Calculated properties

At the revPBE level, LaPd2Ga2 in I4/mmm shows a DOS within ~0.2 eV of EF of 0.801 states/eV per atom.

According to PBEsol, rocksalt scandium monoselenide (uniaxial [110] strain of +1.5%) has a density of 5.219 g/cc, an avg. NN distance rNN of 2.696 Å, a minimum first-shell distance around Se of 2.696 Å, a longest Se–neighbour distance in the first coordination sphere of 2.705 Å and a mean strain normal to the load axis of -0.510 %.